First-principles data

K3OsH7 (Fmm2) was studied in DFT (r2SCAN), where its average atomic basin volume of potassium from Bader analysis equals 21.2 Å3, its average atomic basin volume of osmium from Bader analysis equals 19.6 Å3 and its average atomic basin volume of hydrogen from Bader analysis equals 9.5 Å3.

Within DFT (r2SCAN), K2MoO3(SeO3) (P21/c, #14) is found to have an average atomic basin volume of potassium from Bader analysis of 19.8 Å3, an average atomic basin volume of molybdenum from Bader analysis of 9.3 Å3, an average atomic basin volume of selenium from Bader analysis of 15.9 Å3 and an average atomic basin volume of oxygen from Bader analysis of 16.5 Å3.

Within r2SCAN+U, PbCo(SeO3)2 (Pna21, #33) is found to have an average atomic basin volume of lead from Bader analysis of 21.4 Å3, an average atomic basin volume of cobalt from Bader analysis of 9.3 Å3, an average atomic basin volume of selenium from Bader analysis of 14.8 Å3 and an average atomic basin volume of oxygen from Bader analysis of 13.3 Å3.

the Sc-Ru-Ag compound Sc2RuAg2 (I4/mmm, #139) was studied in DFT (r2SCAN), where its average atomic basin volume of scandium from Bader analysis equals 10.8 Å3, its average atomic basin volume of ruthenium from Bader analysis equals 24.9 Å3 and its average atomic basin volume of silver from Bader analysis equals 21.1 Å3.

the Zr-Nb-Al compound ZrNbAl (I4/mmm, #139) was studied in DFT (r2SCAN), where its average atomic basin volume of zirconium from Bader analysis equals 17.7 Å3, its average atomic basin volume of niobium from Bader analysis equals 19.3 Å3 and its average atomic basin volume of aluminum from Bader analysis equals 21.3 Å3.

Within DFT (r2SCAN), the Sr-Ni-Sn compound SrNiSn4 (Cmcm, #63) is found to have an average atomic basin volume of strontium from Bader analysis of 19.7 Å3, an average atomic basin volume of nickel from Bader analysis of 16.1 Å3 and an average atomic basin volume of tin from Bader analysis of 27.9 Å3.

Within r2SCAN+U+rVV10, the thallium mercury manganese chloride TlHgMnCl5 (C2/c, #15) is found to have an average atomic basin volume of thallium from Bader analysis of 31.2 Å3, an average atomic basin volume of mercury from Bader analysis of 20.4 Å3, an average atomic basin volume of manganese from Bader analysis of 14.2 Å3 and an average atomic basin volume of chlorine from Bader analysis of 31.4 Å3.

Within DFT (r2SCAN), the Zr-Pd-Pt compound ZrPdPt2 (P4/mmm, #123) is found to have an average atomic basin volume of zirconium from Bader analysis of 11.8 Å3, an average atomic basin volume of palladium from Bader analysis of 15.7 Å3 and an average atomic basin volume of platinum from Bader analysis of 18.6 Å3.

the Re-Mn-Ir compound ReMnIr6 (P4/mmm, #123) was studied in DFT (r2SCAN), where its average atomic basin volume of rhenium from Bader analysis equals 12.5 Å3, its average atomic basin volume of manganese from Bader analysis equals 9.3 Å3 and its average atomic basin volume of iridium from Bader analysis equals 15.2 Å3.

the Sr-Rh-Zn compound Sr3Rh2Zn3 (Pnma, #62) was studied in DFT (r2SCAN), where its average atomic basin volume of strontium from Bader analysis equals 20.8 Å3, its average atomic basin volume of rhodium from Bader analysis equals 28.8 Å3 and its average atomic basin volume of zinc from Bader analysis equals 23.7 Å3.

Within DFT (r2SCAN), the Pr-Ru-Al compound PrRu2Al10 (Cmcm, #63) is found to have an average atomic basin volume of praseodymium from Bader analysis of 20.1 Å3, an average atomic basin volume of ruthenium from Bader analysis of 36.2 Å3 and an average atomic basin volume of aluminum from Bader analysis of 12.1 Å3.

Within r2SCAN+rVV10, C12H6CdF2N2O4 (C2/c, #15) is found to have an average atomic basin volume of cadmium from Bader analysis of 15.5 Å3, an average atomic basin volume of carbon from Bader analysis of 9.1 Å3, an average atomic basin volume of oxygen from Bader analysis of 15.8 Å3, an average atomic basin volume of nitrogen from Bader analysis of 14.0 Å3, an average atomic basin volume of hydrogen from Bader analysis of 4.9 Å3 and an average atomic basin volume of fluorine from Bader analysis of 15.2 Å3.